When Zr3Ta3Si2Ge [P-62m] is calculated with r²SCAN, the E_f is -0.63 eV/atom.
When a neutral vacancy on the carbon sublattice (VC) (site 3 of 3) in trigonal TiTa3Nb2C3 [P3m1, trigonal] (pure-element reservoirs, 36-atom supercell) is calculated with MACE-MPA-0 (machine-learned potential), the defect formation energy is 2.52 eV.
When the (100) face of tetragonal Hg5S2Te3 [I-4m2, tetragonal] (8.9 Å thick) is calculated with HSE (remark: doubtful: the cells may differ in a second way, such as a distortion that only some of them made, so their differences needn't come from the stated change), the ionization potential is 5.47 eV.
We ran PET-MAD-S 1.6 (machine-learned potential) on the (001) face of tetragonal Zr2Sn [I4/mmm, tetragonal] (14.3 Å thick) and found that its surface energy per unit area is 2.18 J/m^2.
When the (010) face of orthorhombic NpPt [Cmcm, orthorhombic] (10.3 Å thick) is calculated with LDA, the work function Φ is 3.33 eV.
We ran LDA on an isolated sheet of monoclinic Hf2TaSe3Te3 [Cm, monoclinic] (1-layer-thick film) and found that its density of states within about 0.2 eV of the Fermi energy is 0.416 states/eV per atom.
When the (111) face of cubic Sc6Al2O [Fm-3m, cubic] (20.2 Å thick) is calculated with GGA-PBEsol, the surface energy per unit area is 1.48 J/m^2.
When the (111) surface of Nb [Fd-3m] (15.4 Å film) is calculated with r²SCAN, the surface energy per unit area is 2.50 J/m^2. In experiments on Nb (Im-3m), the mean surface energy is 2.21 J/m² (at melting point, in vacuum, zero creep).
When a substitutional selenium impurity at the bromine site (SeBr) in rhombohedral KIBr2 [R-3m, rhombohedral] (1 in every 14 substituted) is calculated with HSE, the theoretical maximum bandgap in the neighbourhood of the Fermi energy is 1.464 eV, the theoretical highest occupied to lowest unoccupied eigenvalue gap is 1.112 eV, the total spin moment per cell is 1 μB and the maximum local spin moment is 0.419 μB.
We ran r²SCAN on neutral antisite titanium on the aluminum sublattice (TiAl) in tetragonal TiGaAl [I41/amd, tetragonal] (pure-element reservoirs, 24-atom supercell) and found that its defect formation energy is 0.68 eV.
We ran r²SCAN on a substitutional lithium impurity at the copper site (LiCu) in hexagonal Ti2TaCu6 [P6/mmm, hexagonal] (dopant: Li, 5.56%) and found that its density of states within about 0.4 eV of the Fermi energy is 0.547 states/eV per atom.
We ran r2SCAN+D4 on a neutral vacancy on the silver sublattice (VAg) in tetragonal silver indium telluride [P-4m2, tetragonal] (pure-element reservoirs, 32-atom supercell) and found that its defect formation energy is 0.53 eV.
We ran r2SCAN50 on a neutral vacancy on the chlorine sublattice (VCl) in rhombohedral Cs2TlTiCl6 [R-3, rhombohedral] (30-site supercell) and found that its theoretical highest occupied to lowest unoccupied eigenvalue gap is 3.695 eV, its total spin moment per cell is 4 μB and its maximum local spin moment is 1.630 μB.
When neutral oxygen in an interstitial position (O_i) in orthorhombic V4Cr3Ru [Pmmm, orthorhombic] (32-site supercell) is calculated with GGA-PBEsol, the density of states within about 0.4 eV of the Fermi energy is 0.676 states/eV per atom.
We ran GGA-PBEsol on the (110) surface of Fe3Co2Ni [P4mm] (6.9 Å film) and found that its density of states within about 0.2 eV of the Fermi energy is 1.169 states/eV per atom, its near-E_F spin polarization is -54.05 % and its maximum local spin moment is 2.904 μB.
We ran PET-MAD-S 1.6 (machine-learned potential) on B substituting for C (3-fold site) in Y2Cr2C3 [C2/m] (1 in 12) and found that its substitution energy is 0.25 eV.